Crystal & Space group & Method & Result \\
\hline
Mg4AuSn & No. 166 & r²SCAN & elastic constant (C11) 84.2 GPa; elastic constant (C12) 32.9 GPa; elastic constant (C13) 36.3 GPa; elastic constant (C33) 83.5 GPa; elastic constant (C44) 17.6 GPa; elastic constant (C14) -0.3 GPa \\
C14H12N4PbS2 & Pc & r2SCAN+rVV10 & elastic constant (C46) 1.2 GPa \\
Zn3Fe4Mo6O24 & No. 2 & r2SCAN+U & elastic constant (C24) 8.5 GPa; elastic constant (C25) -2.9 GPa; elastic constant (C26) 4.3 GPa; elastic constant (C34) 6.3 GPa; elastic constant (C35) -0.8 GPa; elastic constant (C36) 5.4 GPa \\
YSc2PtAu2In3 & Amm2 & r²SCAN & elastic constant (C11) 107 GPa; elastic constant (C12) 92.4 GPa; elastic constant (C13) 90.2 GPa; elastic constant (C22) 178 GPa; elastic constant (C23) 72.8 GPa; elastic constant (C33) 174 GPa \\